Simulation summary

We ran r2SCAN meta-GGA on Zr2CO (space group R-3m) and found that its Zr–C nearest-neighbor distance is 2.27 Å and its Zr–O nearest-neighbor distance is 2.40 Å.
We ran r2SCAN meta-GGA on EuRuO4 (space group Pbcn) and found that its Ru–O nearest-neighbor distance is 1.88 Å and its Eu–O nearest-neighbor distance is 2.33 Å.